First-principles data

1. La2Cd2AsPO2 in P4mm: r²SCAN shifted to the HSE06 gap long-wavelength refractive index 2.97, ε_inf 8.82, real refractive index (589 nm) 3.46, long-wavelength Δn 0.073, birefringence value (Δn) at λ = 589 nm 0.260, direct-transition absorption onset at α = 1 × 10⁴ cm⁻¹ 2.07 eV
2. orthorhombic rubidium germanium triiodide in P212121: r²SCAN+rVV10 shifted to the HSE06 gap long-wavelength refractive index 2.35, ε_inf 5.53, real refractive index (589 nm) 2.54, long-wavelength Δn 0.079, birefringence value (Δn) at λ = 589 nm 0.123, Abbe number 8.5
3. CaSnSeS in Pmm2: r²SCAN+rVV10 shifted to the HSE06 gap long-wavelength refractive index 3.95, ε_inf 15.6, real refractive index (589 nm) 3.65, long-wavelength Δn 0.646, birefringence value (Δn) at λ = 589 nm 0.795, direct-transition absorption onset at α = 1 × 10⁴ cm⁻¹ 0.42 eV
4. rhombohedral Br2HPr in R3m: r²SCAN+rVV10 shifted to the HSE06 gap long-wavelength refractive index 2.07, ε_inf 4.29, real refractive index (589 nm) 2.14, long-wavelength Δn 0.097, birefringence value (Δn) at λ = 589 nm 0.115, Abbe number 23